DFT results

r2SCAN gives Hf2Ta2Rh [I4/mmm] a compression modulus of 172 GPa.

r²SCAN+U predicts that SrMg24Zn3Ni4O32 [I4/mmm] has a compression modulus of 167 GPa.

r2SCAN gives FeIr [Pm-3m] a compression modulus of 256 GPa.

r2SCAN predicts that Cu3Au2 [P4/m] has a compression modulus of 158 GPa.

r2SCAN gives Magnéli phase V5O9 [P-1] a compression modulus of 213 GPa.

r2SCAN gives MgB2C2 [Cmce] a compression modulus of 165 GPa.

r²SCAN+rVV10 gives Ba2GeN [P21/c] a compression modulus of 24 GPa.

r2SCAN gives HgSb2O6 [P-31m] a compression modulus of 123 GPa.

r2SCAN predicts that YZn5 [P6/mmm] has a compression modulus of 92 GPa.

r²SCAN+rVV10 gives Cd2Sn2As3N [C2] a compression modulus of 69 GPa.

r2SCAN gives La2NiIr [Amm2] a compression modulus of 75 GPa.

r2SCAN predicts that Ca3La2Pb3 [P63/mcm] has a compression modulus of 38 GPa.

r2SCAN gives Fe3Ni4Ga [I4/mmm] a compression modulus of 188 GPa.

PBEsol gives Mo3C2 [R-3c] a compression modulus of 320 GPa.

PBEsol gives Ba3Zn2Ga [C2/c] a compression modulus of 25 GPa.

r2SCAN gives Hf2Rh6H [Fm-3m] a compression modulus of 242 GPa.

r2SCAN predicts that cubic SrTaO3 has a compression modulus of 201 GPa.

r2SCAN gives Sr3Cu3Zn [Cmcm] a compression modulus of 38 GPa.

r2SCAN gives La2Mn2O3Se2 [I4/mmm] a compression modulus of 83 GPa.

r2SCAN predicts that Li8In3 [R-3m] has a compression modulus of 26 GPa.

r2SCAN predicts that VS4I [P-1] has a compression modulus of 12 GPa.

r2SCAN gives μ-Nb6Fe7 a compression modulus of 175 GPa.

r²SCAN+rVV10 predicts that Ga2TeSe2 [Cc] has a compression modulus of 35 GPa.

r2SCAN predicts that Fe4CoAlB2 [I4/mcm] has a compression modulus of 172 GPa.

r2SCAN gives ZrPd2 [I4/mmm] a compression modulus of 162 GPa.

r²SCAN+rVV10 predicts that TiGeO4 [P-421m] has a compression modulus of 249 GPa.

r2SCAN predicts that Ni3Ge2 [R-3m] has a compression modulus of 163 GPa.

r2SCAN predicts that SrAl2Se4 [Cccm] has a compression modulus of 34 GPa.

r²SCAN+U predicts that Ca12Fe8Zr8Si3CO48 [I-4] has a compression modulus of 131 GPa.

r2SCAN gives Sc5Sb4Te [Immm] a compression modulus of 70 GPa.

r²SCAN+rVV10 gives CuBe2GaSe4 [I-42m] a compression modulus of 78 GPa.

r2SCAN predicts that Zr2Se3 [C2/m] has a compression modulus of 71 GPa.